DFT results

When zinc tin nitride (ZnSnN2) [Cm, no. 8] is calculated with DFT-r2SCAN, the ΔE vs. Pna21 order is 120.9 meV atom⁻¹.